First-principles data

Calculations on Hf₂TiCN₂ [P3m1, trigonal] (+1% biaxial strain in the (11-20) plane) with SevenNet-l3i5 (machine-learned potential) yield a total energy per atom referenced to zero strain of 2.896 meV/atom and a mean in-plane stress (negative in compression) of 4.027 GPa. With r²SCAN, we obtain for MgHf₂O₅ [Cmcm, orthorhombic] (-2.4% uniaxial strain along [010]) a total energy per atom referenced to zero strain of 5.266 meV/atom and a uniaxial stress (+ tensile, − compressive) of -5.171 GPa. With MACE-MPA-0 (machine-learned potential), we obtain for ReMoO5 [Cc] (-2% biaxial strain in the (100) plane) a total energy per atom referenced to zero strain of 7.520 meV/atom and a mean in-plane stress (negative in compression) of -5.144 GPa. With PBEsol, we obtain for GaAl₂N₃ [P3̄m1, trigonal] (+3.6% biaxial strain in the (10-10) plane) a total energy per atom referenced to zero strain of 37.33 meV/atom and a mean in-plane stress (negative in compression) of 17.79 GPa. With PBEsol, we obtain for GeSi3O8 [Immm] (+6.75% shear strain between [010] and [100]) a total energy per atom referenced to zero strain of 26.47 meV/atom and a shear component of the stress tensor of 15.25 GPa. With SevenNet-l3i5 (machine-learned potential), we obtain for CoNiSi₂ [Pmn2₁, orthorhombic] (+3% biaxial strain in the (100) plane, other dimensions held) (remark: doubtful: it relaxed to a cell whose proportions differ from the given one's by over 8%) a total energy per atom referenced to zero strain of 25.02 meV/atom and a mean in-plane stress (negative in compression) of 10.50 GPa. With Stillinger-Weber (force field), we obtain for HgZnTe₂ [R3m, rhombohedral] (+2% biaxial strain in the (11-20) plane) a total energy per atom referenced to zero strain of 5.657 meV/atom and a mean in-plane stress (negative in compression) of 1.445 GPa. Calculations on Fe₃Co₅B₄ [Amm2, orthorhombic] (+2% uniaxial strain along [010]) with PET-OMat-S (machine-learned potential) yield a total energy per atom referenced to zero strain of 2.755 meV/atom and a uniaxial stress (+ tensile, − compressive) of 4.823 GPa. With SCAN, we obtain for Li₂CoRhO₄ [C2/m, monoclinic] (-1.5% biaxial strain in the (100) plane, other dimensions held) (remark: doubtful: it includes the strain energy of another functional's geometry) a total energy per atom referenced to zero strain of -3.943 meV/atom. With SevenNet-0 (machine-learned potential), we obtain for In₅PAs₄ [I4̄, tetragonal] (-1% biaxial strain in the (001) plane) a total energy per atom referenced to zero strain of 1.154 meV/atom and a mean in-plane stress (negative in compression) of -0.652 GPa. Calculations on Sn₃Si [P4̄m2, tetragonal] (-4.5% biaxial strain in the (100) plane, other dimensions held) with PBE yield a total energy per atom referenced to zero strain of 48.04 meV/atom and a mean in-plane stress (negative in compression) of -5.767 GPa. With PBE, we obtain for SrCaCu₂Sb₂ [P3̄m1, trigonal] (-2% uniaxial strain along [0001]) a total energy per atom referenced to zero strain of 1.735 meV/atom and a uniaxial stress (+ tensile, − compressive) of -1.069 GPa. With PBE, we obtain for CsRbSnBr₂Cl₄ [I4̄m2, tetragonal] (+4.5% shear strain between [100] and [001]) a total energy per atom referenced to zero strain of 1.191 meV/atom and a shear component of the stress tensor of 0.242 GPa. With GFN1-xTB (tight binding), we obtain for Ga₄NPAs₂ [I4̄, tetragonal] (+1% biaxial strain in the (001) plane) a total energy per atom referenced to zero strain of 1.251 meV/atom and a mean in-plane stress (negative in compression) of 0.987 GPa. With PBE, we obtain for Sn₃GeSi₂N₈ [Pm, monoclinic] (-2.25% biaxial strain in the (001) plane, other dimensions held) a total energy per atom referenced to zero strain of 14.49 meV/atom and a mean in-plane stress (negative in compression) of -7.412 GPa. Calculations on C [Fmmm, orthorhombic] (+1% uniaxial strain along [100]) with rev-vdW-DF2 yield a total energy per atom referenced to zero strain of 2.699 meV/atom and a uniaxial stress (+ tensile, − compressive) of 9.991 GPa. Calculations on SnGe₉ [Imm2, orthorhombic] (-1% biaxial strain in the (100) plane) with r²SCAN yield a total energy per atom referenced to zero strain of 2.664 meV/atom and a mean in-plane stress (negative in compression) of -1.617 GPa. With LDA, we obtain for Sn₂GeSi [Pmm2, orthorhombic] (+2% biaxial strain in the (001) plane) a total energy per atom referenced to zero strain of 6.089 meV/atom and a mean in-plane stress (negative in compression) of 1.755 GPa. With LDA, we obtain for LaYO₃ [P3̄m1, trigonal] (+3.6% biaxial strain in the (0001) plane, other dimensions held) a total energy per atom referenced to zero strain of 40.19 meV/atom and a mean in-plane stress (negative in compression) of 11.84 GPa. Calculations on Pb₂ZrTiO₆ [Amm2, orthorhombic] (-0.75% biaxial strain in the (001) plane) with PBE yield a total energy per atom referenced to zero strain of 0.253 meV/atom and a mean in-plane stress (negative in compression) of -0.438 GPa. Calculations on an isolated sheet of GeC (+1.6% uniaxial strain along a shortest lattice vector) with revPBE+D3(BJ) yield a total energy per atom referenced to zero strain of 4.854 meV/atom and a 2D uniaxial stress σ (positive in tension) of 2.153 N/m. With MS2, we obtain for Al₂SbAs [R3m, rhombohedral] (-2.4% biaxial strain in the (0001) plane, other dimensions held) (remark: doubtful: it includes the strain energy of another functional's geometry) a total energy per atom referenced to zero strain of 0.052 meV/atom. With PET-OMat-S (machine-learned potential), we obtain for zinc-blende InSb (-1% uniaxial strain along [001]) a total energy per atom referenced to zero strain of 0.246 meV/atom and a uniaxial stress (+ tensile, − compressive) of -0.243 GPa. Calculations on BaHf₂O₅ [C2/m, monoclinic] (+0.75% uniaxial strain along [010]) with PBEsol yield a total energy per atom referenced to zero strain of 0.599 meV/atom and a uniaxial stress (+ tensile, − compressive) of 1.827 GPa.